DFT results

gas-phase dissociative electron attachment e⁻ + Hf(OMe)4(AsH3) → Hf(OMe)3(AsH3)⁻ (rearranged) + OCH3 by PBE0-D3(BJ)//ωB97X-D3(BJ) (remark: not checked against measurements) -> thermochemical threshold energy at 0 K 4.27 eV
Σ3 (110) twist grain boundary in diamond-cubic Si by DFT-r2SCAN (remark: not checked against measurements) -> grain boundary energy 0.727 J/m², excess volume per area 0.11 Å
rutile SnO2, tin–oxygen divacancy (V_Sn–V_O), charge -1, spin 1/2, about C1 symmetry, nucleus: O with 3 Sn at 2.07 to 2.08 Å, 2.63 Å from the atom with the most spin by r2SCAN on HSE06 geometries (remark: in a test radical the isotropic part was over 25% off the all-electron value) -> isotropic ¹⁷O hyperfine coupling a -15.5 MHz, axial ¹⁷O hyperfine coupling b (A∥ = a + 2b) -14.2 MHz
a-InGaZnO (In:Ga:Zn = 2:1:2), Zn atom (bonded to 4 O; 3.66 Å from the defect) at an O vacancy (charge +2; the missing O was bonded to 2 In, 1 Ga and 1 Zn; nearest metals Ga at 2.1 Å, Zn at 2.4 Å, In at 2.4 Å, In at 2.6 Å and Ga at 3.2 Å) by LAK on r2SCAN geometries (remark: such values missed their lab check; a learned potential made the glass) -> quadrupole coupling C_Q of ⁶⁷Zn -26.8 MHz
hexagonal BaSn5 (P6/mmm), cell and coordinates from the r²SCAN meta-GGA by LAK + Boltzmann transport with a constant mean free path (remark: the same calculation in r2SCAN missed its lab check; so anisotropic that a polycrystal's value can lie far from the mean) -> ordinary weak-field Hall coefficient at 295 K (negative if electron-like) (field along a) 1.15 ×10⁻¹⁰ m³/C, ordinary weak-field Hall coefficient at 295 K (negative if electron-like) (field along c) -0.264 ×10⁻¹⁰ m³/C, ordinary weak-field Hall coefficient at 295 K (negative if electron-like) (averaged over directions) 0.676 ×10⁻¹⁰ m³/C
a-Al2O3 functionalized with OH at 7.2 groups/nm², C atom (bonded to 3 H and C; 0.8 Å above the adsorbate-free surface's top heavy atom) of intact adsorbed acetylacetone (enol), surface coverage 0.90 nm⁻² by r2SCAN ΔSCF on r2SCAN+rVV10 geometries (remark: not checked against measurements; one small patch, and a learned potential made the glass; the surface is metastable, as it has a lower form) -> core-level C 1s binding-energy shift (relative to C bonded to 3 H and C in gaseous Hacac, 1.50 Å from its heavy neighbour) 0.10 eV, initial-state part of the C 1s shift (relative to C bonded to 3 H and C in gaseous Hacac, 1.50 Å from its heavy neighbour) 0.87 eV, final-state (screening) part of the C 1s shift (relative to C bonded to 3 H and C in gaseous Hacac, 1.50 Å from its heavy neighbour) -0.77 eV
180° domain wall parallel to (11-20) in CuI (wurtzite, P6_3mc), armchair IDB by DFT-PBEsol (remark: not checked against measurements) -> change in polarization across the wall 53.7 μC/cm²
amorphous SiC:H with a hydrogen content of 42 at.% (simulation cell Si40C44H60), reaction Si-CH3 + H2 → Si-H + CH4 of one molecule with one Si-CH3 bond, at a representative 1.86 Å Si–C bond, with the attacked Si coordinated by 4 C, and the leaving C by 3 H and 1 Si at 107°, 113° and 114° to that bond by rev-vdW-DF2 on r2SCAN+rVV10 geometries (remark: the same calculation in r2SCAN+rVV10 missed its lab check on reaction energies; the glass is a bond-switching model) -> reaction energy (from the free gas and the empty glass, with the by-product removed to the gas, negative if favourable) -0.21 eV
gaseous Cu(dmap)2⁺, singlet, cation of: bis(1-dimethylamino-2-propoxo)copper by ωB97X-D3(BJ) -> Cu-O distance (center to ligand) 1.787 Å, Cu-N distance (center to ligand) 1.927 Å, N-Cu-N angle 178 degrees, smallest N-Cu-O angle 89 degrees, largest N-Cu-O angle 91 degrees, O-Cu-O angle 179 degrees
In-Ga-O in the amorphous phase (In:Ga at. ratio 3:1), In atom (bonded to 6 O; 3.88 Å from the defect) at interstitial H (charge -1; as H on metal; nearest metals In at 1.8 Å, In at 2.2 Å, In at 2.5 Å, In at 3.0 Å and In at 3.1 Å) by HSE06 on r2SCAN geometries (remark: such values missed their lab check, which had only other elements; a learned potential made the glass; usually not the lowest form at this charge) -> quadrupole coupling C_Q of ¹¹⁵In -181 MHz
I2_ad → 2 I_ad on W(110) by r2SCAN+rVV10//rev-vdW-DF2 (remark: the same calculation in rev-vdW-DF2 missed its lab check; no saddle, as the path falls straight to the products; a reactant or product has no intact minimum) -> energy of the proposed path's top relative to the gas-phase reactant -5.08 eV
gas-phase reaction Si(CH3)2(N(CH3)2)2 + SiH(OSiH3)3 → Si(CH3)2(N(CH3)2)(Si(OSiH3)3) + HN(CH3)2, second reactant: a molecular model of a hydride; surface modeled: silica by ωB97X-D3(BJ) -> Si-Si distance (new bond in the first product) 2.32 Å, Si-Si Mayer bond order (new bond in the first product) 0.89, Hirshfeld charge on the Si at the reaction site in the first product 0.32 e, H-N distance (new bond in the second product) 1.01 Å, H-N Mayer bond order (new bond in the second product) 0.98
In-Ga-O in the amorphous phase (In:Ga at. ratio 1:2), Ga atom (bonded to 5 O; 3.70 Å from the defect) at an O vacancy (charge 0; the missing O was bonded to 2 In and 2 Ga; nearest metals Ga at 1.5 Å, In at 1.9 Å, In at 2.3 Å, Ga at 2.5 Å and Ga at 3.4 Å) by DFT-r2SCAN (remark: not checked against measurements; a learned potential made the glass; with the core hole its sign may differ) -> initial-state Ga 1s binding-energy shift (relative to its element's mean in the defect-free film) -0.23 eV, initial-state Ga 1s binding-energy shift (relative to the same atom without the defect) 0.17 eV
abstraction MoO2Br2(g) + SiH3(g) → MoO2Br(g) + SiH3Br(g) by collision theory for hard spheres 5 Å across (remark: not checked against measurements; no saddle was found, and the real rate may be far lower) -> log10 of an upper bound on the rate constant in cm³ molecule⁻¹ s⁻¹ (100 °C, high-pressure limit) -9.4, log10 of an upper bound on the rate constant in cm³ molecule⁻¹ s⁻¹ (200 °C, high-pressure limit) -9.3, log10 of an upper bound on the rate constant in cm³ molecule⁻¹ s⁻¹ (300 °C, high-pressure limit) -9.3, log10 of an upper bound on the rate constant in cm³ molecule⁻¹ s⁻¹ (400 °C, high-pressure limit) -9.3
electron-attachment-induced fragmentation of vapor-phase SiF2Br2 into SiFBr2⁻ and neutral F by B2GP-PLYP-D3(BJ)//ωB97X-D3(BJ) (remark: not checked against measurements) -> thermochemical threshold energy at 0 K 3.64 eV
SiO2 on Si(110), O atom (bonded to 2 Si at 1.61 to 1.64 Å with an angle of 153°; 0.4 Å into the amorphous SiO2 from the interface) in a stack by PBEsol ΔSCF on HSE06 geometries (remark: atoms' shifts narrowly missed their lab check; one small model of the interface) -> core-level O 1s binding-energy shift (relative to the mean line inside the amorphous SiO2) -0.96 eV, initial-state part of the O 1s shift (relative to the mean line inside the amorphous SiO2) 0.02 eV, final-state (screening) part of the O 1s shift (relative to the mean line inside the amorphous SiO2) -0.98 eV